BiAsSe3 (R3m, #160), ultrathin sheet, 2 layers by HSE06 hybrid DFT -> calculated smallest direct gap 0.993 eV